DFT results

Task: estimate the DD-PBE0 on HSE06 geometries result for Pd on Si's site in 4H-SiC (P63mc) (4H polytype, charge -1, spin 3/2, on the hexagonal site of Si, about C3v symmetry, nucleus: C with 4 Si at 1.87 to 1.90 Å, 4.79 Å from the atom with the most spin, mean of 3 alike).
Answer: ¹³C isotropic hyperfine parameter a_iso 3.92 MHz, ¹³C anisotropic hyperfine parameter b (A∥ = a + 2b) 0.69 MHz and atomic spin population (Voronoi partitioning) 0.018 electrons

Task: estimate the HSE06 result for substitutional Mg complexed with substitutional Si in C (Fd-3m) (charge +1, spin 1/2, about Cs symmetry, nucleus: C with 3 C at 1.52 to 1.53 Å and 1 Si at 1.82 Å, 4.18 Å from the atom with the most spin) (remark: probably depends on the cell's size).
Answer: ¹³C isotropic hyperfine parameter a_iso 20.1 MHz, ¹³C anisotropic hyperfine parameter b (A∥ = a + 2b) 10.0 MHz, atomic spin population (Voronoi partitioning) 0.078 electrons, PAW-sphere s spin population of the atom 0.004 electrons and p-projected spin magnetization within the atom's PAW sphere 0.053 electrons